Calculated properties

1. cubic MgPd(110) deposited on monoclinic Sc$_2$Si$_2$O$_7$(110): r2SCAN+rVV10 shortest interatomic distance across the interface 2.00 Å, interfacial dipole shift 0.530 eV
2. cubic LiBr(100)/monoclinic HfO$_2$(10-1) heterojunction: r2SCAN+rVV10 with HSE06 band edges valence-band edge of LiBr above that of HfO$_2$ 0.303 eV, conduction-band edge of LiBr above that of HfO$_2$ 0.771 eV
3. cubic GaAs(110)/tetragonal BaTiO$_3$(110) heterojunction: r2SCAN+rVV10 with HSE06 band edges valence-band edge of GaAs above that of BaTiO$_3$ 3.33 eV, conduction-band edge of GaAs above that of BaTiO$_3$ 1.35 eV
4. palmierite-type Ba$_3$Nb$_2$O$_8$ in R-3m, rhombohedral: HSE06 hybrid DFT calculated E$_g$ (direct) 6.22 eV
5. film of Ag(001) on Ti-ended Ti$_2$AlC(0001): r2SCAN+rVV10 work of interfacial separation per unit area 3.10 J/m2, metal–substrate work of adhesion W$_a$ (not exceeding 2σ_metal) 2.59 J/m2, wetting angle 0 degrees, separation between the metal and substrate slabs 2.30 Å
6. F-43m InAs(110) on Fm-3m Li2Se(110): r2SCAN+rVV10 with HSE06 band edges valence-band edge of InAs above that of Li$_2$Se 1.53 eV, conduction-band edge of InAs above that of Li$_2$Se -1.85 eV
7. Td-WTe$_2$(001) deposited on rhombohedral Sr$_2$NBr(10-14): r2SCAN+rVV10 (remark: this method failed a lab check: work of separation) interface separation energy 0.434 J/m2
8. cubic GaN(110) deposited on cubic Xe(110): r2SCAN+rVV10 interface separation energy 0.222 J/m2, shortest interatomic distance across the interface 3.20 Å, interfacial dipole shift 0.784 eV
9. Pnma SrH2(001) on I41/amd ZrSiO4(100): r2SCAN+rVV10 interface separation energy 1.37 J/m2, shortest interatomic distance across the interface 1.96 Å, interfacial dipole shift -1.26 eV
10. W3Tl on amorphous SiO2: r2SCAN with HSE06 band edges (remark: a learned potential made the glass; doubtful) hole barrier height 5.13 eV
11. Fm-3m ScAs(100) on I41/amd HfSiO4(101): r2SCAN+rVV10 (remark: this method failed a lab check: work of separation) interface separation energy 1.05 J/m2
12. film of Re(0001) on MgO(001): r2SCAN+rVV10 with HSE06 band edges electron barrier height 3.87 eV
13. body-centered tetragonal In(101) on a tetragonal AlInP$_2$(100) [zincblende (110)] substrate: r2SCAN+rVV10 with HSE06 band edges (remark: this method failed a lab check: a barrier's change between two metals on one substrate) electron barrier height 1.27 eV, hole barrier height 0.914 eV
14. rock-salt NdN(100)/kesterite Cu$_2$ZnSnS$_4$(100) heterojunction: r2SCAN+rVV10 with HSE06 band edges (remark: 4f levels left out) valence-band edge of NdN above that of Cu$_2$ZnSnS$_4$ -0.456 eV, conduction-band edge of NdN above that of Cu$_2$ZnSnS$_4$ -1.29 eV
15. VSi$_2$ deposited on InAlAs$_2$(001): r2SCAN with HSE06 band edges (remark: this method failed a lab check: a barrier's change between two contacts on one III–V crystal; this method failed a lab check: a barrier's change between two nitrides or other such compounds on Si or Ge) electron barrier height 0.627 eV, hole barrier height 0.733 eV
16. β-Al$_{0.25}$In$_{0.25}$Ga$_{1.5}$O$_3$/β-Al$_{0.5}$Ga$_{1.5}$O$_3$, pseudomorphic on β-In$_{0.25}$Ga$_{1.75}$O$_3$(010): a dielectric-dependent hybrid + spin-orbit coupling (remark: this method failed a lab check: barrier for holes) valence-band edge of β-Al$_{0.25}$In$_{0.25}$Ga$_{1.5}$O$_3$ above that of β-Al$_{0.5}$Ga$_{1.5}$O$_3$ -0.0805 eV
17. 1L-WSe$_2$ in contact with TiC(100): r2SCAN+rVV10 unrelaxed separation energy per unit area 0.426 J/m2, sheet-to-surface distance 3.27 Å, contact work function 4.63 eV, vacuum level (VL) shift due to the added sheet -0.153 eV
18. trigonal ZrS$_2$(0001) deposited on α-AlAsO$_4$(0001): r2SCAN+rVV10 interface separation energy 0.314 J/m2, shortest interatomic distance across the interface 2.44 Å, interfacial dipole shift -0.503 eV
19. Pm-3m NiAl(110) on F-43m GaAs(110): r2SCAN+rVV10 (remark: this method failed a lab check: work of separation) interface separation energy 1.45 J/m2
20. zinc-blende BeTe(110)/tetragonal BaTiO$_3$(110) heterojunction: r2SCAN+rVV10 with HSE06 band edges valence-band edge of BeTe above that of BaTiO$_3$ 3.39 eV, conduction-band edge of BeTe above that of BaTiO$_3$ 2.49 eV
21. TiSi$_2$(010) (Cmcm) deposited on fcc Cu(110), fit 4: r2SCAN+rVV10 interface separation energy 3.68 J/m2, shortest interatomic distance across the interface 2.28 Å, work function difference (TiSi$_2$ minus Cu) -0.866 eV
22. bilayer of NbTe$_2$: r2SCAN+rVV10 out-of-plane interlayer stiffness 75.6 GPa/nm, shear stiffness per unit area 29.8 GPa/nm, interlayer distance between facing atomic planes 2.69 Å
23. Fm-3m Al(110) on Pnma Sb2Se3(100), fit 2: r2SCAN+rVV10 (remark: this method failed a lab check: work of separation) interface separation energy 0.805 J/m2
24. bcc Ta(110) on a rhombohedral Ba$_3$As$_2$O$_8$(01-12) substrate: r2SCAN+rVV10 with HSE06 band edges (remark: this method failed a lab check: a barrier's change between two metals on one substrate) electron barrier height 1.53 eV, hole barrier height 4.74 eV
25. Cu2WS4 on WSTe: r2SCAN+rVV10 with HSE06 band edges (remark: this method failed a lab check: barrier for holes) valence-band edge of WSTe above that of Cu$_2$WS$_4$ 1.68 eV
26. fcc Pt(100) deposited on zircon-type HfSiO$_4$(110): r2SCAN+rVV10 shortest interatomic distance across the interface 2.09 Å, interfacial dipole shift 0.697 eV
27. hexagonal Pd$_2$Si(10-10) deposited on cubic BeSe(110): r2SCAN+rVV10 (remark: this method failed a lab check: work of separation) interface separation energy 0.793 J/m2
28. Ca$_3$LaAu$_2$ in Pmc2$_1$, orthorhombic: r2SCAN meta-GGA magnetic moment 0.00 μB per atom
29. Pm-3m YMg(110) on Fm-3m YH2(111), fit 2: r2SCAN+rVV10 interface separation energy 1.44 J/m2, shortest interatomic distance across the interface 2.25 Å, work function difference (YMg minus YH$_2$) 0.886 eV
30. I-42m Ag2ZnSnS4(110) on Pmn21 Cu2CdSiS4(010): r2SCAN+rVV10 with HSE06 band edges valence-band edge of Ag$_2$ZnSnS$_4$ above that of Cu$_2$CdSiS$_4$ -0.328 eV, conduction-band edge of Ag$_2$ZnSnS$_4$ above that of Cu$_2$CdSiS$_4$ -1.36 eV
31. hexagonal NiSb(10-10) on a hexagonal MoTe$_2$(0001) substrate: r2SCAN+rVV10 with HSE06 band edges (remark: this method failed a lab check: a barrier's change between two metals on one substrate) electron barrier height 0.573 eV, hole barrier height 0.636 eV
32. 1L-ZrS$_2$ in contact with Pb(110): r2SCAN+rVV10 unrelaxed separation energy per unit area 0.539 J/m2, sheet-to-surface distance 2.77 Å, contact work function 3.75 eV, vacuum level (VL) shift due to the added sheet 1.50 eV